CdZrO3 (R3c), +1.5% uniaxial strain along [1-100]; HSE06@PBE; calculated minimum direct band gap: 4.109 eV